Calculated properties

compound; space group; case; method; volume [Å³ per atom]
TiAlO3; #62; -; PBEsol; 9.0
TaAg8; #139; under 4 GPa pressure; EAM (force field); 17.1
W2RuNi; #123; -; HSE03; 13.8
ZrCd2; I41/amd; -; PET-OMat-S (machine-learned potential); 21.8
ScBiSe3; #11; -; HSE06; 28.7
Y4AsP2Se; #10; -; LDA; 22.0
SnHg2ZnTe4; R3m; -; r2SCAN; 36.1
Sc5Pb4; C2/m; -; r2SCAN; 24.3
Ta2NbIr3Al3; #38; -; PET-MAD-S 1.6 (machine-learned potential); 15.5
Sc2ZrO; #194; -; PBEsol; 16.8
La3AuN3; #123; uniaxial strain ∥ [100]: +1.5%; PBEsol; 18.0
Ti5In4Ga; #123; uniaxial strain ∥ [110]: +3%; r2SCAN; 18.5